Simulation summary

crystal & theory & remark & transition-state electronic energy relative to the separated reactants (triplet path, step 1 of 2) [kJ/mol] & transition-state electronic energy relative to the separated reactants (triplet path, step 2 of 2) [kJ/mol] \\
\hline
gas-phase oxidative addition Rh(MeCp) + H2 → RhH2(MeCp) & ωB97M-V on a saddle from the learned potential OrbMol-v2 & not checked against measurements; DFT didn't confirm this saddle & -3.2 & -46.0 \\